{"formula": "Ag2HgGeSe3S", "sg": "Pmn21", "xc": "r²SCAN+rVV10", "compression modulus [GPa]": 55}
{"formula": "Sc₅Au₄Tl", "sg": "No. 123", "xc": "r2SCAN", "total magnetic moment per atom [μB/atom]": 0.00}
{"formula": "Hg₇In₃₂TcSe₂₄", "sg": "No. 1", "case": "(-121) face", "xc": "r²SCAN+rVV10", "remark": "perhaps lowered by a distortion", "surface formation energy [J m-2]": 0.41}
{"formula": "Sr₂Cr₂F₁₀·H₂O", "sg": "No. 64", "xc": "r²SCAN+U", "compression modulus [GPa]": 71}
{"formula": "Na₂HgTe₂", "sg": "No. 72", "xc": "optB86b-vdW", "ΔH_f [eV per atom]": -0.59}
{"formula": "BaCu9Ga4", "sg": "I4/mcm", "xc": "r2SCAN", "elastic shear modulus [GPa]": 37, "Young modulus [GPa]": 100}
{"formula": "BeGeAsP", "sg": "No. 9", "xc": "r²SCAN+rVV10", "theoretical density [g/cm3]": 4.22, "energy above the convex hull of competing phases [meV atom⁻¹]": 3, "cohesive energy (E_coh) [eV per atom]": 3.93}
{"formula": "AgScSe2", "sg": "P-3m1", "case": "neutral Ag vacancy", "xc": "r²SCAN+rVV10", "vacancy-induced change in total magnetic moment [μB]": 0.00}
{"formula": "ordered W₀.₅Mo₀.₅", "sg": "No. 65", "xc": "PBEsol", "total magnetic moment per atom [μB/atom]": 0.00}
{"formula": "CsSnTeSe₂", "sg": "No. 2", "xc": "r²SCAN+rVV10", "atomic volume [Å^3/atom]": 36.0}
{"formula": "La₃Sn", "sg": "No. 221", "case": "(100) face", "xc": "r2SCAN", "remark": "on the LaSn side of (100), N next to La, H to La and Sn", "activation barrier E_a for NH₃(ads) dissociation calculated with the r2SCAN functional [eV]": 0.90, "kinetic barrier to dissociative adsorption of NH₃ gas with the r2SCAN meta-GGA [eV]": 0.12, "TS energy for NH₃ bond scission calculated with the r2SCAN meta-GGA [eV]": 0.124}
{"formula": "cubic Laves phase CaPt₂", "case": "(311) face", "xc": "r2SCAN", "surface formation energy [J m-2]": 1.42}
{"formula": "RbBaPS4", "sg": "Pnma", "case": "start: r²SCAN", "xc": "G0W0@r²SCAN", "lowest direct QP gap from one-shot GW starting from r2SCAN [eV]": 4.60, "r2SCAN-based G0W0 direct–fundamental gap difference [eV]": 0.00}
{"formula": "InAsSe", "sg": "No. 62", "xc": "r2SCAN", "minimum site-exchange energy of two unlike atoms [eV]": 2.10}
{"formula": "Ta₂Al₂C", "sg": "No. 164", "case": "(0001) face, slab: large", "xc": "r2SCAN", "DFT-r2SCAN adsorption energy of atomic fluorine [eV]": -2.166}
{"formula": "CuNb8Mo3O30(O2)", "sg": "P1", "case": "(100) surface", "xc": "r2SCAN", "surface formation energy [J m-2]": 0.33}